When the N_O defect in ScCuOS in R-3m (1 in every 8 substituted) is calculated with HSE06 (remark: doubtful: it includes the strain energy of another functional's geometry), the substitution energy is 4.43 eV.
We ran LDA on Ga substituting for Ni in NiB in Cmcm (1 in 12) (remark: doubtful: it includes the strain energy of another functional's geometry) and found that its substitution energy is 3.00 eV.
We ran r²SCAN on the (10-11) surface of Pd2CuIn4 in R-3m (7.3 Å film) and found that its mean distance to the nearest neighbour is 2.673 Å, its distance between the film's outermost nuclei is 5.563 Å and its shortest distance between two atoms is 2.614 Å.
We ran r2SCAN+rVV10 on the Zr_i^0 defect in HfZrTaS6 in P312 (27-atom host supercell, chemical potentials taken from the elemental phases) (remark: doubtful: it includes the strain energy of another functional's geometry) and found that its formation energy is -2.15 eV.
When the Ti_Ga defect in β-GaSe (1 in every 16 substituted) is calculated with PET-OMat-S+D3(BJ) (machine-learned potential), the substitution energy is 0.60 eV.
We ran TM on the (11-20) surface of Ca2MgIn6 in P-3m1 (9.6 Å film) (remark: doubtful: it includes the strain energy of another functional's geometry) and found that its surface energy is 0.85 J/m².
When the In_Zn defect (site 2 of 2) in ordered Mg0.5Zn0.5O in C222 (1 in every 12 substituted) is calculated with WC (remark: doubtful: it includes the strain energy of another functional's geometry), the substitution energy is 1.25 eV.
We ran PBEsol on the Vac_La^0 defect in LaHfNO2 in I2_12_12_1 (30-atom host supercell, chemical potentials taken from the elemental phases) and found that its formation energy is 9.33 eV.
When Y2FeC2 in C2/m is calculated with r2SCAN+rVV10, the theoretical band gap is 0.00 eV.
We ran HSE06 on TiCoGeSi in Pmn2_1 (remark: doubtful: it includes the strain energy of another functional's geometry) and found that its formation energy is -0.28 eV per atom.
When the (010) face of Ni5Ge in Cmmm (20.7 Å thick film) is calculated with HSE06 (remark: doubtful: the cells may be in different spin or electronic states, so their differences needn't come from the stated change), the net magnetic moment is 0.58 μB per atom.
We ran HSE12s on the (110) surface of Hg2SeTe in Pmn21 (12.0 Å film) and found that its ionization potential is 5.89 eV.